* rhombohedral perovskite BiAlO3: PBEsol average high-frequency dielectric constant 6.206, orientationally averaged refractive index in the long-wavelength limit 2.491, signed birefringence (nε − nω) -0.062